Calculated properties

amorphous gallium zinc oxide with an atomic Ga:Zn ratio of 5:1, O atom (bonded to 2 Ga and 1 Zn; 3.83 Å from the defect) at interstitial H (charge +1; as a hydroxyl; nearest metals Ga at 2.5 Å, Ga at 2.6 Å, Ga at 3.1 Å, Ga at 3.4 Å and Ga at 3.5 Å) by LAK on r2SCAN geometries (remark: such values missed their lab check; a learned potential made the glass) → NQCC C_Q for ¹⁷O 4.88 MHz
amorphous La2Hf2O7, reaction La-O + HCl → La-Cl + H-O of one molecule with one La-O bond, at one 2.55 Å bond picked as typical, with the attacked La bonded to 8 O, and the leaving O to 1 Hf and 3 La at angles of 101°, 111° and 115° to the bond by PBE0-D3(BJ) on r2SCAN+rVV10 geometries (remark: a learned potential made the glass; the molecule falls apart with no barrier; the attacked bond doesn't fully break) → theoretical Γ-point electronic gap of the cell in the reaction's final state 6.03 eV
reaction Al(N(CH3)2)2F* → Al(N(CH3)2)F* + N(CH3)2* on Al-terminated D023-ZrAl3(110) by harmonic transition-state theory on rev-vdW-DF2 (remark: this method missed its lab check on barriers) → log10 of the forward rate coefficient in s⁻¹ at 200 °C 4.9, log10 of the forward rate coefficient in s⁻¹ at 300 °C 6.4, log10 of the forward rate coefficient in s⁻¹ at 400 °C 7.5, log10 kb (s⁻¹ per site, unit coverages) at 300 °C 4.4, log10 of the reaction probability per gas-surface collision at 300 °C 0.0
a-In–Ga–Zn–O with cation ratio In:Ga:Zn = 2:3:1, Ga atom (with a share of the trapped electrons; neighbours O at 1.87, 1.89 and 1.91 Å; nearest metal In at 2.62 Å; 1.72 Å from the defect) at an O vacancy holding one H (charge -1; as H on metal; the missing O was bonded to 1 In and 2 Ga; nearest metals Ga at 1.7 Å, In at 1.8 Å, Ga at 2.1 Å, Ga at 3.0 Å and Ga at 3.5 Å) by r2SCAN (remark: not checked against measurements; a learned potential made the glass; the structure isn't a minimum in HSE06; metals trap two of the electrons, and in HSE06 such forms are almost never as stable as charge +1; includes a lasting rearrangement of the glass; without the cell's charged background, about 0.2 eV higher per unit of positive charge; with the core hole its sign may differ) → Ga 1s binding energy shift without final-state effects, relative to the Ga average in the defect-free film 0.11 eV, Ga 1s BE shift (initial state only, same atom, defective minus pristine) 0.02 eV
Mg3CdTe4 (P-43m, No. 215), substitutional Co impurity at the Cd site (CoCd), ordered alloy by HSE06 → shortest Co–Te bond length, q = 0 2.67 Å, off-centre displacement of the Co atom at charge 0 0.01 Å, shortest Co–Te bond length, q = -1 2.64 Å, off-centre displacement of the Co atom at charge -1 0.11 Å
aqueous conversion of [Hg(C3H2O4)2(H2O)]²⁻ (distorted seesaw, singlet, ligand bound by 3 carboxyl O) to [Hg(C3H2O4)2(H2O)2]²⁻ (trigonal bipyramidal, singlet, ligand bound by 3 carboxyl O), balanced by liquid water; ligand, in any protonation state: malonate by PBE0-D3(BJ)/SMD//B3LYP-D4 with no outer waters (remark: not checked against measurements) → change in standard Gibbs free energy at 25 °C 13.9 kJ/mol
ZrS2 (zirconium disulfide) (P-3m1, No. 164), 1T, tension along [0001], other stresses relaxed by r2SCAN+rVV10 → strain energy at 12.5% tensile strain 19.9 meV atom⁻¹, strain energy at 15% tensile strain 24.9 meV atom⁻¹
Al_Hf point defect close to the interface of amorphous HfO2 on amorphous InGaZn4O7, interface 1, depth 1.0 Å into a-HfO2, 5 oxygen neighbors by r2SCAN (remark: one site in one model; a metastable level in HSE06; the glass itself may hold the carrier; involves a charge at which the stack's own anions bond to each other; not converged with the cell's size; the same calculation in HSE06 missed its lab check) → thermodynamic transition level ε(+1/0) relative to the valence band maximum of amorphous InGaZn4O7 0.62 eV